With DFT-LDA, we obtain for TiO<sub>2</sub> in the rutile structure with Sn occupying 2 of the Ti sites in 8 formula units (single quasi-random cell, stress σ = 0, SG P1, a ≤ b (ideal rutile axes)) (remark: the same calculation in r2SCAN+rVV10 missed its lab check; functionals disagree on how polar it is; the cell is polar, so this may be a frozen ferroelectric's response; undoped rutile TiO2 comes out much too soft) a soft-mode frequency along a of 51 cm-1, a soft-mode frequency along b of 47 cm-1, a soft-mode frequency along c of 252 cm-1, a soft-mode share of the ionic permittivity along a of 0.19, a soft-mode share of the ionic permittivity along b of 0.27 and a soft-mode share of the ionic permittivity along c of 0.37. Calculations on a Ga atom (bonded to 5 O; 3.43 Å from the defect) at an O vacancy holding two H (charge 0; as two H on metals; the missing O was bonded to 2 In, 1 Ga and 1 Zn; nearest metals Ga at 2.1 Å, In at 2.2 Å, Zn at 2.3 Å, In at 2.5 Å and Zn at 3.2 Å) in a-InGaZnO<sub>4</sub> with LAK on r²SCAN geometries (remark: such values missed their lab check; a learned potential made the glass; the sign means little, as η is near 1) yield a quadrupole coupling C_Q of ⁷¹Ga of 13.5 MHz.